First-principles data

- rock salt lanthanum monoxide (Fm-3m): r2SCAN meta-GGA ω_log (r2SCAN) 15.5 meV, intrinsic London penetration depth calculated with r²SCAN 43 nm, ξ0 (clean limit, r2SCAN) 37 nm, r2SCAN superconducting gap anisotropy on the Fermi surface 21 %, r2SCAN-calculated λ × mean-squared phonon energy 440 meV²
- Mg2Cd5In5 (C2/m): r2SCAN meta-GGA ω_log (r2SCAN) 6.5 meV, intrinsic London penetration depth calculated with r²SCAN 32 nm, ξ0 (clean limit, r2SCAN) 478 nm, r2SCAN superconducting gap anisotropy on the Fermi surface 25 %, r2SCAN-calculated λ × mean-squared phonon energy 67 meV²
- ThB6 (thorium hexaboride) (Pm-3m): r2SCAN meta-GGA ω_log (r2SCAN) 27.7 meV, intrinsic London penetration depth calculated with r²SCAN 35 nm, ξ0 (clean limit, r2SCAN) 8262 nm, r2SCAN-calculated λ × mean-squared phonon energy 1239 meV²
- WNiB2 (Amm2): r2SCAN meta-GGA ω_log (r2SCAN) 27.8 meV, intrinsic London penetration depth calculated with r²SCAN 68 nm, ξ0 (clean limit, r2SCAN) 65 nm, r2SCAN superconducting gap anisotropy on the Fermi surface 85 %, r2SCAN-calculated λ × mean-squared phonon energy 1128 meV², Bc(0 K) 58 mT
- Sc4Rh7As6 (Im-3m): r2SCAN meta-GGA ω_log (r2SCAN) 16.0 meV, intrinsic London penetration depth calculated with r²SCAN 82 nm, ξ0 (clean limit, r2SCAN) 498 nm, r2SCAN-calculated λ × mean-squared phonon energy 148 meV²
- MgTi3N4 (Pm-3m): r2SCAN meta-GGA ω_log (r2SCAN) 38.7 meV, intrinsic London penetration depth calculated with r²SCAN 43 nm, ξ0 (clean limit, r2SCAN) 208 nm, r2SCAN superconducting gap anisotropy on the Fermi surface 115 %, r2SCAN-calculated λ × mean-squared phonon energy 1069 meV²
- CuIn2Se4 (Fd-3m): r2SCAN meta-GGA ω_log (r2SCAN) 10.9 meV, r2SCAN-calculated λ × mean-squared phonon energy 39 meV²
- Lu5SbTe5 (C2/m): r2SCAN meta-GGA ω_log (r2SCAN) 10.0 meV, r2SCAN-calculated λ × mean-squared phonon energy 36 meV²
- LaIn3 (Pm-3m): r2SCAN meta-GGA ω_log (r2SCAN) 9.5 meV, intrinsic London penetration depth calculated with r²SCAN 42 nm, ξ0 (clean limit, r2SCAN) 505 nm, r2SCAN superconducting gap anisotropy on the Fermi surface 30 %, r2SCAN-calculated λ × mean-squared phonon energy 70 meV²
- Sc5AsSe4 (I4/m): r2SCAN meta-GGA ω_log (r2SCAN) 17.4 meV, intrinsic London penetration depth calculated with r²SCAN 50 nm, ξ0 (clean limit, r2SCAN) 284 nm, r2SCAN superconducting gap anisotropy on the Fermi surface 55 %, r2SCAN-calculated λ × mean-squared phonon energy 196 meV²
- Sc3Ni2 (I4/mmm): r2SCAN meta-GGA ω_log (r2SCAN) 12.9 meV, intrinsic London penetration depth calculated with r²SCAN 49 nm, ξ0 (clean limit, r2SCAN) 2730 nm, r2SCAN-calculated λ × mean-squared phonon energy 97 meV²
- CaMgAl4 (F-43m): r2SCAN meta-GGA ω_log (r2SCAN) 19.8 meV, intrinsic London penetration depth calculated with r²SCAN 36 nm, ξ0 (clean limit, r2SCAN) 445 nm, r2SCAN superconducting gap anisotropy on the Fermi surface 21 %, r2SCAN-calculated λ × mean-squared phonon energy 294 meV²
- rock-salt TiN (Fm-3m): r2SCAN meta-GGA ω_log (r2SCAN) 33.6 meV, intrinsic London penetration depth calculated with r²SCAN 33 nm, ξ0 (clean limit, r2SCAN) 49 nm, r2SCAN superconducting gap anisotropy on the Fermi surface 36 %, r2SCAN-calculated λ × mean-squared phonon energy 1271 meV²
- HfTi2N3 (Immm): r2SCAN meta-GGA ω_log (r2SCAN) 26.6 meV, defect-free London length λL 38 nm, ξ0 (clean limit, r2SCAN) 46 nm, r2SCAN superconducting gap anisotropy on the Fermi surface 45 %, r2SCAN-calculated λ × mean-squared phonon energy 1054 meV²
- HfZrMo4 (F-43m): r2SCAN meta-GGA ω_log (r2SCAN) 18.7 meV, r2SCAN-calculated λ × mean-squared phonon energy 126 meV²
- CaTi3N4 (R-3m): r2SCAN meta-GGA ω_log (r2SCAN) 28.5 meV, intrinsic London penetration depth calculated with r²SCAN 66 nm, ξ0 (clean limit, r2SCAN) 102 nm, r2SCAN superconducting gap anisotropy on the Fermi surface 71 %, r2SCAN-calculated λ × mean-squared phonon energy 856 meV²
- L12 YIn3: r2SCAN meta-GGA ω_log (r2SCAN) 11.2 meV, intrinsic London penetration depth calculated with r²SCAN 37 nm, ξ0 (clean limit, r2SCAN) 826 nm, r2SCAN-calculated λ × mean-squared phonon energy 89 meV²
- HfTi2Ge (Cmcm): r2SCAN meta-GGA ω_log (r2SCAN) 14.8 meV, intrinsic London penetration depth calculated with r²SCAN 72 nm, ξ_clean 1228 nm, r2SCAN-calculated λ × mean-squared phonon energy 146 meV²
- CrB-type niobium monoboride: r2SCAN meta-GGA ω_log (r2SCAN) 35.0 meV, r2SCAN-calculated λ × mean-squared phonon energy 472 meV²
- Ti2ZnB2 (Cmmm): r2SCAN meta-GGA ω_log (r2SCAN) 37.8 meV, r2SCAN-calculated λ × mean-squared phonon energy 529 meV²
- V8Sn (I4/mmm): r2SCAN meta-GGA ω_log (r2SCAN) 19.5 meV, intrinsic London penetration depth calculated with r²SCAN 82 nm, ξ0 (clean limit, r2SCAN) 11 nm, r2SCAN superconducting gap anisotropy on the Fermi surface 35 %, r2SCAN-calculated λ × mean-squared phonon energy 516 meV²